Computed values

According to optB88-vdW//rev-vdW-DF2, scission of surface-bound HCOOH into surface-bound HCO and OH on Ir(100) (remark: not checked against measurements) has a surface reaction energy ΔE, each adsorbate in its own cell of -0.69 eV. At the rev-vdW-DF2 level, the elementary step CH3CH(CH3)N* → CH3CH(CH2)N* + H* at the Co/Si-terminated (110) surface of CoSi2 (remark: not checked against measurements) shows a surface reaction energy ΔE, each adsorbate in its own cell of 0.39 eV.